Computed values

formula  space group  case  theory  remark  result
BaCaZn2Bi4  Imma  -  PET-OMAD-S (machine-learned potential)  without LO-TO splitting  top zone-centre optical mode 159 cm^-1
Nb3FeCu  Fmmm, orthorhombic  -2.25% (001) biaxial strain, out-of-plane dimension fixed  PET-MAD-S 1.6 (machine-learned potential)  -  elastic strain energy 18.33 meV atom⁻¹; average in-plane stress (tensile positive) -8.494 GPa
HfTi7O16  P1  -2% uniaxial strain along [001]  HSE06  -  calculated minimum direct band gap 3.901 eV
MnFe3Co2Ni4  Pmm2, orthorhombic  -  PET-OMat-S (machine-learned potential)  -  heat of formation -0.01 eV atom⁻¹
Hg3STe2  Imm2, orthorhombic  -  r2SCAN  doubtful  volume 32.2 Å^3/atom
Nb4W2RhCu  R-3m, rhombohedral  -  PBEsol  -  elastic tensor component C33 355.0 GPa; elastic tensor component C44 60.97 GPa; Poisson's ratio (Hill) 0.358; aggregate compressional wave velocity VP 5.220 km/s; aggregate shear-wave velocity VS 2.454 km/s; θD from the mean sound velocity 326.8 K
RhAu3Cu4  I4/mmm, tetragonal  -  r2SCAN  without LO-TO splitting  top zone-centre optical mode 214 cm^-1
RuCo2CuAl4  I4/mmm, tetragonal  (001) biaxial strain, ε = -0.75%  r2SCAN  -  lattice parameter a 3.916 Å; unit-cell parameter c 12.62 Å; volumetric mass density 6.700 g/cm3; mean distance to the closest neighbouring atom 2.450 Å; minimum first-shell coordination distance d_min of Co 2.404 Å; longest Co bond length in the first coordination shell 2.485 Å
Hf4InGe  Cmmm  -  PBEsol  -  D(E) averaged from about 0.2 eV below to about 0.2 eV above EF 0.577 states/eV per atom
CaTiGe2O7  C2, monoclinic  -  EV93  -  calculated E_gap 3.33 eV
CaS2C2O6F6  R-3, rhombohedral  (0001) biaxial strain, ε = -1.2%  GW (G0W0@HSE06)  -  calculated minimum direct band gap 10.94 eV
Cs2PtBi2  Cmcm, orthorhombic  -  PBEsol  doubtful  direction-averaged hole mass mh (harmonic mean) 0.266 m0